breaking of the Si-N bond of the SiN_x model cluster Si(NHSiH3)2(NH2)-NHSiH3 by the H3PO4/H3O⁺ pair in water, 3 further explicit waters, etchant at 1 mol/L, its parts already together, associative path / ωB97M-V/SMD//B3LYP-D4 (remark: this method missed its lab check; the change with temperature is unreliable; ωB97M-V's Si-N barriers are far below those from measured etch rates) / Δ‡G at 80 °C (greatest increase from the reactants or any preceding local minimum) 42.4 kJ mol⁻¹ / log10 of the per-bond transition state theory rate in s⁻¹ at 80 °C with 1 M preformed etchant complex 6.6 / Δ‡G at 160 °C (greatest increase from the reactants or any preceding local minimum) 46.5 kJ mol⁻¹ / log10 of the per-bond transition state theory rate in s⁻¹ at 160 °C with 1 M preformed etchant complex 7.3